Crystal; Space group; Method; Result
Zn5Cu3; Cmmm; DFT-r2SCAN; cell volume per atom 12.8 Å³ per atom
Sr2Al3Ge4; Cmce; DFT-r2SCAN; "Al–Ge nearest-neighbor distance 2.54 Å; Sr–Ge nearest-neighbor distance 3.16 Å"